{"compound": "Al5P3Sb2", "space_group": "R3m, No. 160", "method": "r²SCAN", "mean atomic volume [Å3/atom]": 23.9}
{"compound": "Ta4WRu3", "space_group": "I4/mmm", "method": "HSE", "calculated band-gap energy [eV]": 0.00}
{"compound": "Li2BiSbS4", "space_group": "P2/m", "method": "LDA", "remark": "doubtful: it includes the strain energy of another functional's geometry", "ΔH_f [eV per atom]": -0.81}
{"compound": "CuAu-type copper gallium diselenide", "method": "BEEF-vdW", "ΔH_f [eV per atom]": -0.47, "observed": "CuGaSe2 (I-42d): formation enthalpy -316.6 kJ/mol, or -0.8203 eV/atom"}